r2SCAN run on Bi₆Ca₄O₁₃ (#38) finished: Ca RMS displacement per axis at 298 K = 0.090 angstrom, Bi RMS displacement per axis at 298 K = 0.087 angstrom, O RMS displacement per axis at 298 K = 0.114 angstrom
r2SCAN+rVV10 run on CuGaI₄ (#82) finished: Cu RMS displacement per axis at 298 K = 0.170 angstrom, Ga RMS displacement per axis at 298 K = 0.139 angstrom, I RMS displacement per axis at 298 K = 0.154 angstrom